Simulation summary

According to r2SCAN+rVV10, a Bi-on-Ti substitution (BiTi) in Ca4TiN4 (P-1, triclinic) (1 in 4) has an energy of substitution of 6.64 eV. According to r2SCAN+SOC, a Ta-on-Sn substitution (TaSn) in Cu3Au-type Ni3Sn (1 in 8) has an energy of substitution of -1.05 eV. According to HSE06, S substituting for Se (site 2 of 4) in KAsSe2 (Cc) (1 in 16) (remark: doubtful: it includes the strain energy of another functional's geometry) has an energy of substitution of -0.03 eV. According to HSE06, an Ag-on-Zr substitution (AgZr) in WC-type ZrTe (1 in 18) has an energy of substitution of 3.03 eV. According to r2SCAN+SOC, a Sb-on-Mg substitution (SbMg) in güggenite (MgCu2O3) (1 in 8) (remark: doubtful) has an energy of substitution of 3.88 eV. According to r2SCAN+rVV10, a Mo-on-W substitution (MoW) (site 1 of 3) in W2N3 (Cm, monoclinic) (1 in 12) has an energy of substitution of -0.06 eV. According to HSE06, Br substituting for Cl (4-fold site) in RbBeCl3 (C2/m) (1 in 18) has an energy of substitution of 0.48 eV. At the HSE06 level, a W-on-vanadium substitution (W_V) (site 1 of 4) in V2O3F3 (P1, triclinic) (1 in 12) (remark: doubtful: the cell isn't fully relaxed) shows an energy of substitution of 0.55 eV.